Computed values

According to r²SCAN, the (011) surface of La11ScGa20O48 [F222] (remark: may be polar) has an E_surf of 1.49 J/m2.